DFT results

According to r²SCAN, AgSc₄Zn₃ (P4/mmm, no. 123) has a permittivity at 633 nm (ε1) of -0.90 and a permittivity at 633 nm (ε2) of 14. According to r²SCAN, Ge₇Rh₅ (I4mm, no. 107) has a permittivity at 633 nm (ε1) of 6.1 and a permittivity at 633 nm (ε2) of 23. At the r²SCAN level, La2NiPd3As4 (P-4m2) shows a permittivity at 633 nm (ε1) of 3.2 and a permittivity at 633 nm (ε2) of 13. According to r²SCAN+rVV10, PtTe (R-3m, no. 166) has a permittivity at 633 nm (ε1) of 1.6 and a permittivity at 633 nm (ε2) of 25. According to r²SCAN, InVZn₂ (P4/mmm, no. 123) has a permittivity at 633 nm (ε1) of 9.8 and a permittivity at 633 nm (ε2) of 22. At the r²SCAN level, Bi₄Ni₃ (C2/m, no. 12) shows a permittivity at 633 nm (ε1) of -9.2 and a permittivity at 633 nm (ε2) of 20. At the r²SCAN level, GaMoNb₃ (Imma, no. 74) shows a permittivity at 633 nm (ε1) of -1.1 and a permittivity at 633 nm (ε2) of 39. At the r²SCAN level, BNi₂Rh₄Zr₂ (I4/mmm, no. 139) shows a permittivity at 633 nm (ε1) of 12 and a permittivity at 633 nm (ε2) of 28. At the r²SCAN level, AgPt₃Si₄Y₂ (P-4m2, no. 115) shows a permittivity at 633 nm (ε1) of -2.9 and a permittivity at 633 nm (ε2) of 11. At the r²SCAN level, Ga₂Mn₃Zn (P4/mmm, no. 123) shows a permittivity at 633 nm (ε1) of 3.7 and a permittivity at 633 nm (ε2) of 17. At the r²SCAN+rVV10 level, Bi₄Pt (I4₁/a, no. 88) shows a permittivity at 633 nm (ε1) of -8.1 and a permittivity at 633 nm (ε2) of 25. According to r²SCAN, Rh₂SiTa (Cmcm, no. 63) has a permittivity at 633 nm (ε1) of 9.4 and a permittivity at 633 nm (ε2) of 31.